Calculations on a polar o-phase (Pca21) Hf0.5Zr0.5O2 (011) film with 8 layers of metal ions and vacuum on both sides (1 OH⁻ attached to the positive polar surface and 1 H⁺ to the negative one per 75 Å², 1×2 in-plane supercell, polar c axis, Hf planes alternating with Zr planes) with one-shot HSE06 on r2SCAN+rVV10 orbitals and geometries (remark: not checked against measurements; the bare film is only metastable; sensitive to the arrangement of H) yield a change in ionisation energy from the bare film (from the bulk band edge, mean of both faces) of 0.38 eV.